DFT results

HfTaMoNb2C5 in Imm2 by DFT (PBEsol) -> density of states within about 0.4 eV of the Fermi level 0.376 states/eV per atom
CoHfSi in F4̄3m, Ta at the Hf position, 1 of 8 replaced by DFT (PBEsol) -> lattice constant a 5.703 Å, mean distance from the doped site to its 4 nearest neighbours 2.404 Å, change in volume per atom -0.981 %